DFT results

## MgCuSb (space group P63mc)
r2SCAN results
DOS near E_F (about ±0.2 eV): 0.084 states/eV per atom

## Au3Cu2Zn3 (space group P-62m)
r2SCAN results
DOS near E_F (about ±0.2 eV): 0.267 states/eV per atom

## MgRh2Bi4(10-11) slab (space group R-3m), 3.9 Å slab
HSE06 results
DOS near E_F (about ±0.2 eV): 0.542 states/eV per atom

## fluorite-type AuIn2
PBEsol results
DOS near E_F (about ±0.2 eV): 0.347 states/eV per atom
⟨v_F⟩: 11.40 10⁵ m/s

## Sr3CaZn2 (space group P4mm)
HSE06 results
DOS near E_F (about ±0.2 eV): 0.660 states/eV per atom

## HfZr2Ag, (110) thin film, thickness ≈ 9 Å, Sc substituted for the outermost Zr
PBEsol results
DOS near E_F (about ±0.2 eV): 1.058 states/eV per atom

## Mg8Au3Sn2(010) slab (space group Cmmm), 20.5 Å slab
HSE06 results
DOS near E_F (about ±0.2 eV): 0.364 states/eV per atom

## Pd5AgZn4 (space group P4/mmm)
AM05 results
DOS near E_F (about ±0.2 eV): 0.240 states/eV per atom

## Mg2YAu2(100) slab (space group I4/mmm), 4.0 Å slab
r2SCAN results
DOS near E_F (about ±0.2 eV): 0.798 states/eV per atom

## BaNiGa3 (space group I4mm)
PBEsol results
DOS near E_F (about ±0.2 eV): 0.600 states/eV per atom
modulus of rigidity (Hill average): 30.96 GPa
VRH-averaged elastic modulus E: 80.47 GPa
elastic stiffness constant C11: 107.9 GPa
elastic stiffness constant C12: 30.21 GPa
elastic stiffness constant C13: 56.69 GPa

## Zr2NbAg, (110) thin film, thickness ≈ 7 Å, Li substituted for the outermost Ag
HSE12s results
DOS near E_F (about ±0.2 eV): 1.190 states/eV per atom

## IrRh2Ni2Al5 (space group R3m)
PBEsol results
DOS near E_F (about ±0.2 eV): 0.439 states/eV per atom

## Ta5RhPt4(110) slab (space group P4/mmm), 7.9 Å slab
PBEsol results
DOS near E_F (about ±0.2 eV): 1.143 states/eV per atom

## ScFeC2 (space group P4/nmm)
HSE06 results
DOS near E_F (about ±0.2 eV): 0.290 states/eV per atom
spin polarisation in the vicinity of the Fermi level: -35.49 %
maximum site-projected spin moment: 2.697 μB

## V6Mo (space group C2/m)
LDA results
DOS near E_F (about ±0.2 eV): 1.505 states/eV per atom

## Zr2PtNi2 (space group P4/mbm)
vdW-DF3-opt1 results
DOS near E_F (about ±0.2 eV): 0.695 states/eV per atom

## Ir5Pt (space group Cmmm), (100) surface, 3.8 Å film
HSE06 results
DOS near E_F (about ±0.2 eV): 1.306 states/eV per atom

## Ag7Cu3 (space group P4mm)
r2SCAN+SOC results
DOS near E_F (about ±0.2 eV): 0.267 states/eV per atom

## PdNiSn2(10-10) slab (space group P-3m1), 13.9 Å slab
BEEF-vdW results
DOS near E_F (about ±0.2 eV): 0.537 states/eV per atom

## ThCr2Si2-type SmCo2Si2
SOGGA results
DOS near E_F (about ±0.2 eV): 1.930 states/eV per atom
spin polarisation in the vicinity of the Fermi level: 72.76 %
maximum site-projected spin moment: 5.290 μB

## HfCoSi(010) slab (space group Pnma), 3.8 Å slab
HSE06 results
DOS near E_F (about ±0.2 eV): 0.477 states/eV per atom

## SrRuSi3(100) slab (space group I4mm), 6.3 Å slab
r2SCAN results
DOS near E_F (about ±0.2 eV): 0.469 states/eV per atom

## RhNi4Al5 (space group P4/mmm), (110) surface, 8.2 Å film
SG4 results
DOS near E_F (about ±0.2 eV): 0.534 states/eV per atom

## Mg4Sc5Al(110) slab (space group P4/mmm), 5.0 Å slab
PBEsol results
DOS near E_F (about ±0.2 eV): 1.501 states/eV per atom

## Mn2Fe (space group C2/c)
vdW-DF-cx results
DOS near E_F (about ±0.2 eV): 1.056 states/eV per atom

## CoPt2Cu2(11-20) slab (space group R3m), 6.7 Å slab
PBEsol results
DOS near E_F (about ±0.2 eV): 0.880 states/eV per atom
spin polarisation in the vicinity of the Fermi level: -41.02 %
maximum site-projected spin moment: 1.954 μB

## PdPt3Ge2(010) slab (space group Pmc21), 15.2 Å slab
HSE06 results
DOS near E_F (about ±0.2 eV): 0.198 states/eV per atom

## HfFeRhAl, (110) thin film, thickness ≈ 9 Å, Tl substituted for the outermost Al
PBEsol results
DOS near E_F (about ±0.2 eV): 0.782 states/eV per atom
spin polarisation in the vicinity of the Fermi level: -50.94 %
maximum site-projected spin moment: 1.446 μB

## YRuZn2 (space group I4/mmm)
OFR2 results
DOS near E_F (about ±0.2 eV): 0.372 states/eV per atom
⟨v_F⟩: 6.089 10⁵ m/s

## LaScAl2(110) slab (space group P4/mmm), 5.0 Å slab
LDA results
DOS near E_F (about ±0.2 eV): 0.852 states/eV per atom

## Ti3MoRh2(110) slab (space group P4/mmm), 6.6 Å slab
r2SCAN results
DOS near E_F (about ±0.2 eV): 0.942 states/eV per atom

## MgLaNi2P2(11-20) slab (space group P-3m1), 4.0 Å slab
N12 results
DOS near E_F (about ±0.2 eV): 0.590 states/eV per atom